With TM, we obtain for AuLa2LiO2Se2 (P-4m2) an effective mass of electrons of 0.28 m_0.
Calculations on Ba2CaS3 (P-3m1) (on the lattice of Ba2SrS3) with r2SCAN50 yield a computed VBM–CBM gap of 5.6 eV.
Calculations on ZnPt2Fe (Pmmm) (up-up-down magnetic order) with HSE06 yield a density of states within about 0.4 eV of the Fermi energy of 0.261 states/eV per atom, a spin polarization around the Fermi energy of -16.28 %, a maximum site-projected spin moment of 3.602 Bohr magnetons and an energy relative to the FM-initialized state of 103.5 meV per Fe atom.
Calculations on Ti3Cu (Pm-3m) (-0.5% biaxial strain in the (110) plane) with PBEsol (remark: doubtful) yield a relative change in the (110) interplanar spacing of 0.774 %.
As measured, unstrained Al2S3 (P61) has a band gap of 4.1 eV. Calculations on Al2S3 (I4_1md) (same cell size and shape as Al2Se3) with GW (G0W0@r2SCAN) yield a computed VBM–CBM gap of 5.0 eV.
Calculations on Cu4Au (I4/mmm) with PBEsol yield a mean atomic volume of 13 Å³ per atom.
With HSE06, we obtain for Al3In4P5As2 (R3m) (+3% [11-20] uniaxial strain) a mean atomic volume of 24 Å³ per atom.
Calculations on CeNi (Cmcm) (+1% uniaxial strain along [010]) with HSE06 yield a density of states within about 0.2 eV of the Fermi energy of 0.726 states/eV per atom and a mean Fermi velocity ⟨vF⟩ of 2.898 10⁵ m/s.
Calculations on SnInCuCo3 (P3m1) with SevenNet-l3i5 (machine-learned potential) yield an E_f of 0.1 eV per atom.
Calculations on Zn5HgSe4Te2 (P31m) with PBEsol yield a directionally averaged hole effective mass (harmonic mean) of 0.179 m_0.
Calculations on Pd3Mo (P6_3/mmc) with PBEsol (remark: without LO-TO splitting) yield a maximum zone-center phonon frequency (no LO-TO splitting) of 236 1/cm.
Calculations on AuPSe2 (Pm) with r2SCAN+D3(BJ) yield an average distance from the Se site to the atoms in its nearest-neighbour shell of 2.267 angstrom.